Zr6FeCo5 (Cmmm), (010) surface, 13.3 Å film by r2SCAN meta-GGA -> calculated band gap 0.00 eV
ordered Mg0.4Cd0.6Se0.2Te0.8 (R3m), (11-20) facet, 4.5-Å-thick slab by DFT-LDA -> ionization energy 5.87 eV